{"formula": "a free-standing (001) film of 6 cation layers cut from monoclinic (P21/c) HfO2", "case": "2×1 cell, bare, doped with 1 Mg for Hf and 1 O vacancy per 53 Å² cell, dopants in the outermost cation layer", "xc": "PBEsol on r²SCAN+rVV10 geometries", "remark": "not checked against measurements", "solution energy of Mg taking up rock-salt MgO and giving off monoclinic HfO2 [eV per Mg]": -0.164, "doping-induced shift of the dopant-side vacuum level relative to the far-side vacuum level [eV]": -0.54}